Computed values

According to LAK with a full core hole on r2SCAN geometries, an O atom (neighbours Ga at 1.86 Å (which has 4 O), Ga at 1.88 Å (4 O), In at 2.20 Å (5 O); 2.41 Å from the defect) at an O vacancy (charge +2; the missing O was bonded to 2 Ga and 1 Zn; nearest metals Ga at 1.6 Å, Zn at 1.9 Å, Zn at 2.5 Å, Ga at 2.8 Å and Zn at 3.1 Å) in a-InGaZnO4 (1 eV broadening, energy scale calibrated to ZnO's measured peak) (remark: such values missed their lab check; a learned potential made the glass; includes a lasting rearrangement of the glass) has a leading-edge position of the O K-edge XAS at σ_abs = 0.25 Mb of 532.05 eV, an O K-edge XAS centroid (528–548 eV) of 538.47 eV, an O K-edge NEXAFS peak position (1st of 4) of 534.1 eV, an O K-edge NEXAFS peak energy (2nd peak out of 4) of 536.7 eV, an energy of the 3rd of 4 absorption maxima at the oxygen K edge of 542.5 eV and an O K-edge XANES peak energy (peak 4 of 4) of 547.0 eV.